Computed values

Br/V_C-graphene (one Br atom, single vacancy, free-standing sheet)
functional: RPBE-D3(0) on r2SCAN+rVV10 geometries
remark: barely checked against measurements
energy relative to an adatom on the pristine sheet (at its deepest site): -1.78 eV

single Si atom with free-standing divacancy-containing graphene
functional: RPBE-D3(0) on r2SCAN+rVV10 geometries
remark: r2SCAN+rVV10 missed the one such barrier measured; partly strain, at r2SCAN+rVV10's lattice constant
energy relative to an adatom on the pristine sheet (at the transition state for passing through): -1.73 eV

one Ru atom on free-standing graphene with a 21.8° tilt boundary of pentagons and heptagons
functional: HSE06+rVV10 on r2SCAN+rVV10 geometries
remark: the same calculation in r2SCAN+rVV10 missed its lab check
energy relative to an adatom on the pristine sheet (at its deepest site): -0.29 eV

Cl/V_C-graphene (one Cl atom, single vacancy, free-standing sheet)
functional: HSE06-D3(BJ) on r2SCAN+rVV10 geometries
remark: barely checked against measurements
energy relative to an adatom on the pristine sheet (at its deepest site): -2.28 eV

one Mo atom on free-standing monolayer 1T-SnS2 with one S vacancy in the upper face
functional: rev-vdW-DF2 on r2SCAN+rVV10 geometries
remark: the same calculation in r2SCAN+rVV10 missed its lab check; may not be converged
energy relative to an adatom on the pristine sheet (at the transition state for passing through): 0.72 eV